First-principles data

KMoCl3 [C2/c]; r2SCAN+U; average volume per atom: 29 Å3/atom